Simulation summary

According to r2SCAN, Hf<sub>2</sub>Fe<sub>2</sub>In (#127) (on the lattice of Ti2Fe2In) has a net magnetic moment μ of 0.60 Bohr magnetons per atom.

According to LDA, PbVS<sub>3</sub> (#36) (spins ferromagnetic) has a net magnetic moment μ of 0.19 Bohr magnetons per atom.

According to r2SCAN+rVV10, ordered FeI<sub>2.5</sub>Br<sub>0.5</sub> (#8) has a net magnetic moment μ of 1.25 Bohr magnetons per atom.

According to HSEsol, Fe<sub>2</sub>Co<sub>2</sub>Pd<sub>3</sub> (#160) has a net magnetic moment μ of 1.65 Bohr magnetons per atom.

At the LDA level, Ca<sub>4</sub>AgTiN<sub>2</sub> (#38) (on the lattice of Ca4AgSnN2) shows a net magnetic moment μ of 0.37 Bohr magnetons per atom.

At the PBEsol level, MnAu<sub>3</sub>Ga (#11) (spins ferromagnetic) shows a net magnetic moment μ of 0.81 Bohr magnetons per atom.

According to r2SCAN, Co<sub>2</sub>NiSn (#123) (remark: doubtful: it relaxed to a cell whose proportions differ from the given one's by over 8%) has a net magnetic moment μ of 0.83 Bohr magnetons per atom.

At the r2SCAN level, Fe2Co4AlSi (P4/nmm) (on the lattice of Fe2Co4AlGa) shows a net magnetic moment μ of 1.38 Bohr magnetons per atom. Experimentally, Co2FeAl0.5Si0.5 (alloy, Heusler, Fm-3m) has a saturation moment per atom of 1.38 μB (epitaxial film, SQUID magnetometry).

At the r2SCAN level, BaFeIrO<sub>6</sub> (#149) (at 1.5 GPa) (remark: doubtful) shows a net magnetic moment μ of 0.11 Bohr magnetons per atom.

According to HSE06, Fe<sub>3</sub>ZnCd<sub>2</sub> (#123) has a net magnetic moment μ of 1.45 Bohr magnetons per atom.

According to TPSS, Cu3Au-type PtNi<sub>3</sub> (+3.6% shear strain between [110] and [001]) has a net magnetic moment μ of 0.62 Bohr magnetons per atom. In the lab, unstrained PtNi3 (Cu3Au type, Pm-3m) shows a saturation moment per atom of 0.415 μB (0 K, ordered state).

At the vdW-DF-cx level, Ba3Ta2CrO9 (P-3m1) (+2% uniaxial strain along [0001]) shows a net magnetic moment μ of 0.13 Bohr magnetons per atom.

According to r2SCAN, LaYMnRh<sub>2</sub> (#47) has a net magnetic moment μ of 0.84 Bohr magnetons per atom.

At the PBEsol level, EuNi<sub>2</sub>Sb<sub>2</sub> (#139) shows a net magnetic moment μ of 1.37 Bohr magnetons per atom.

According to LDA, FrMnBi (#129) has a net magnetic moment μ of 0.00 Bohr magnetons per atom.

At the PBEsol level, L12 FePd<sub>3</sub> (-2.4% uniaxial strain along [110]) shows a net magnetic moment μ of 1.08 Bohr magnetons per atom. In experiments on unstrained FePd3 (Cu3Au type, Pm-3m), the saturation moment per atom is 1 μB (approximate value).